* Co1 Te2 (C2/m, no. 12), (110) facet, 10.0 Å thick: DFT-PBEsol workfunction 4.80 eV